First-principles data

According to optB88-vdW, HfZrIr2As2 (P-4m2) has a Γ-point frequency of the computational cell's topmost phonon branch of 236.3 1/cm.